DFT results

When Br2CuLi4N in Immm is calculated with MACE-MPA-0+D3(BJ) (machine-learned potential), the shear modulus (Hill average) is 18.97 GPa, the Young's modulus (Hill average) is 48.43 GPa, the Poisson's ratio (Hill average) is 0.276, the longitudinal speed of sound in a polycrystal is 4.269 km/s, the transverse speed of sound in a polycrystal is 2.373 km/s and the elastic Debye temperature is 310.1 K.